Computed values

PBEsol+D3(BJ) run on CsAgBr2, (100)-oriented slab, t ≈ 10 Å, outermost Ag atoms replaced with Li finished: E_vac − E_CBM = 2.23 eV
HSE03 run on YMn2GeSi, (100)-oriented slab, film thickness ~8 Å finished: total magnetic moment per atom = 1.42 Bohr magnetons per atom
HISS run on LaIr2GeSi(100) surface (I4mm), 8.3 Å slab finished: density of states within about 0.2 eV of the Fermi energy = 0.248 states/eV per atom
SevenNet-l3i5 (machine-learned potential) run on Pd3Ag (Cmmm), Zn substituting for Pd (next to 4 Ag and 8 Pd), 1 in 27 finished: substitution energy = -1.07 eV
HISS run on Hf2Zr2SnS10 (C2/m), freestanding sheet, number of layers: 2 finished: theoretical Eg = 2.15 eV
HSE06+D3(BJ) run on Ta2Pt3S2Se8 (P-1), Nb substituting for Ta, 1 in 4 finished: substitution energy = -0.17 eV
hybrid DFT (HSE06) run on SrIr2In2(100) surface (I4/mmm), 9.0 Å slab finished: workfunction = 3.94 eV
DFT (PBEsol) run on Y3Sn7 (Cmmm), point defect V_Sn^0 (site 3 of 4), 30-atom cell, Y-rich growth conditions finished: energy of formation = 0.18 eV
DFT (PBEsol) run on Mg2CuAs2O8 (P-1), (001) surface, 18.6 Å film finished: E_vac − E_CBM = 6.07 eV
DFT-LDA run on Ti2Si2MoC5 (R3m) finished: density of states within about 0.4 eV of the Fermi energy = 0.362 states/eV per atom
r2SCAN+SOC run on Ca4La(11-20) surface (R-3m), 3.8 Å slab (remark: doubtful: it includes the strain energy of another functional's geometry) finished: surface energy γ = 0.65 J m-2
DFT (r2SCAN) run on Ba3Sr2Sb3 (P63/mcm) finished: density of states within about 0.4 eV of the Fermi energy = 0.374 states/eV per atom
r2SCAN+SOC run on Ca2GaAl2(010) surface (C2/m), 6.7 Å slab finished: workfunction = 3.43 eV
hybrid DFT (HSE06) run on Mn4FeRu3Ni4Ga4 (P-43m) (remark: doubtful) finished: mixing enthalpy with respect to F-43m MnRuNiGa and F-43m MnFeNiGa = -24.28 meV/atom
HSEsol run on In2Al2PSb3 (Cm) finished: theoretical direct gap Eg,dir = 0.810 eV, hole eff. mass (directional harmonic avg.) = 0.161 m₀
r2SCAN+rVV10 run on NiGeP3(010) surface (Cc), 21.1 Å slab finished: density of states within about 0.2 eV of the Fermi energy = 0.280 states/eV per atom
PET-MAD-S 1.6 (machine-learned potential) run on Ge4Si11C (Cm), point defect V_Si^0 (site 2 of 11), 32-atom supercell, elemental reference states finished: energy of formation = 2.92 eV
DFT (PBEsol) run on monoclinic dicopper tin trisulfide, point defect Bi_S (site 3 of 3), 1-in-18 replacement (remark: doubtful: it includes the strain energy of another functional's geometry) finished: substitution energy = 1.94 eV
DFT (PBEsol) run on PbSn2SSe2 (I4/mmm) finished: lowest ω_opt(Γ) (< 0 if imaginary) = 32.07 cm^-1
DFT (PBEsol) run on YSc2Hf3N6(010) surface (C2/m), 4.8 Å slab finished: workfunction = 2.96 eV
DFT (PBEsol) run on Ag12Zn3Ga (P4/mmm), neutral Ag vacancy (site 3 of 5), 32-atom cell finished: density of states within about 0.4 eV of the Fermi energy = 0.274 states/eV per atom
DFT (r2SCAN) run on TaRu2Fe(110) surface (Fm-3m), 4.3 Å slab finished: total magnetic moment per atom = 1.03 Bohr magnetons per atom
DFT (r2SCAN) run on KPbP(11-20) surface (P63mc), 8.3 Å slab finished: E_vac − E_VBM = 3.34 eV
hybrid DFT (HSE06) run on Cu3VSe2Te2 (Cmm2), point defect Bi_Te, 1-in-8 replacement finished: theoretical largest energy gap near the Fermi level = 0.974 eV, theoretical E_gap (HOMO-LUMO) = 0.000 eV